Formula; Symmetry; Theory; Computed smallest direct gap [eV]
In2PAs; P-4m2; hybrid DFT (HSE06); 0.436